Formula	Symmetry	System	Method	Remark	Result
Rb2TeO4	I4/mmm, No. 139	-	DFT-HSE06	doubtful: two programs disagree under PBEsol	computed energy band gap 2.93 eV
CuNaS	P-6m2, No. 187	-	revTPSS	doubtful: the gap is so narrow that the bands may be inverted	CBM effective mass 0.09 m₀
Al2Zr2Sc4ON	I4/mmm, No. 139	using the Sc4Zr2In2ON cell parameters	DFT-PBEsol	without LO-TO splitting	highest-frequency Γ mode without LO–TO splitting 544 cm-1
ordered SnS0.5Se0.25Te0.25	I-4m2, No. 119	P = 1.5 GPa	DFT-HSE06	-	computed energy band gap 0.00 eV